DFT results

PBE+D3(BJ) run on orthorhombic Mg3Al2S6 (space group Pnnm, no. 58) (remark: doubtful: it includes the strain energy of another functional's geometry) finished: formation energy = -1.36 eV per atom
DFT-LDA run on tetragonal Sr2ZrTiO6 (space group I4/m, no. 87) (remark: doubtful: it includes the strain energy of another functional's geometry) finished: energy of mixing from SrTiO3 and SrZrO3 in the I4/mcm structure = 8.865 meV/atom
PBE+D3(BJ) run on Ta2Se5 (space group Pmmn) finished: volume = 31.1 Å³ per atom
DFT (PBE) run on tetragonal Cd3F2Br4 (space group I4/mmm, no. 139), (100) face, t_film = 4.1 Å finished: mean distance to the nearest neighbour = 2.419 Å, distance between the film's outermost nuclei = 3.685 Å, shortest distance between two atoms = 1.959 Å
DFT (PBE) run on tetragonal LiCu2P2 (space group I4/mmm, no. 139), (100) face, t_film = 5.8 Å finished: mean distance to the nearest neighbour = 2.316 Å, distance between the film's outermost nuclei = 4.180 Å, shortest distance between two atoms = 2.137 Å
LAK run on tetragonal LaBC (space group I4mm, no. 107), Lu-on-La substitution (LuLa), sublattice concentration 1/8 finished: density of states within about 0.4 eV of the Fermi level = 0.138 states/eV per atom
DFT (PBEsol) run on orthorhombic NbVO5 (space group Pnma, no. 62), Sn-on-vanadium substitution (Sn_V), sublattice concentration 1/4 finished: lattice constant a = 12.02 Å, lattice constant b = 5.597 Å, lattice constant c = 7.060 Å, mean distance from the doped site to its 4 nearest neighbours = 1.913 Å, change in volume per atom = 3.041 %
PET-MAD-S 1.6 (machine-learned potential) run on WMoC (space group P3m1) finished: elastic constant C44 = 113.0 GPa, Poisson's ratio (Hill average) = 0.311, longitudinal speed of sound in a polycrystal = 5.932 km/s, transverse speed of sound in a polycrystal = 3.106 km/s, elastic Debye temperature = 446.0 K